{"compound": "amorphous SiO2 surface carrying 4.1 × 10¹⁴ OH/cm²", "system": "band of the symmetric Si-O stretch of O bonded to two Si (mixed with the Si-C stretch of CH2 bonded to C and Si; the lower in wavenumber of 2 such; one mode per cell) at the reacting site after the step O-H* + O-Si(nPr)Cl2* → (O)2Si(nPr)Cl* + HCl (earlier: Si(nPr)Cl3 binds at O-H and loses Cl as HCl), supercell cross-section 1.5 nm²", "method": "r²SCAN+rVV10", "remark": "such values missed their lab check in r2SCAN+rVV10; one small patch, and a learned potential made the glass; the product may have lower forms; less sure, as it couples to atoms that were held", "harmonic vibrational frequency [cm-1]": 702, "harmonic frequency ω of the deuterated analog (D for H) [cm-1]": 645}
{"compound": "bare ruthenium (0001) substrate", "system": "band of the W-F stretch of F bonded to Ru and W (mixed with the skeletal bend at W bonded to five F and three Ru; the lower in wavenumber of 2 such; one mode per cell) at the reacting site after the step WF6 → WF5* + F*, supercell cross-section 1.0 nm²", "method": "PBEsol", "remark": "such values missed their lab check in r2SCAN+rVV10; the product may have lower forms", "harmonic vibrational frequency [cm-1]": 359}